Formula, Space group, Theory, Remark, Energy of mixing from La2Zr2O7 and Y2Zr2O7 in the Fd-3m structure [meV/atom]
orthorhombic LaYZr2O7, Imma, r2SCAN meta-GGA, doubtful: the cell and its end members may not have kept one structure, 3.875